Compound, Space group, Case, Method, Remark, Mean density of states in a window of roughly ±0.4 eV centred on EF [states/eV per atom]
WSTe, F4̄3m, -, r²SCAN+D3(BJ)-ATM, doubtful: the cell's symmetry or starting geometry may have kept it from a lower structure, 0.629
VRh₂Ga, P4/mmm, "Cu substitutional on Rh, 1 in 16", DFT (PBEsol), -, 0.645
W₂MoAl, P4₂/mmc, -, EV93, -, 0.407
MgGa₅, C2/m, -, DFT (PBEsol), -, 0.364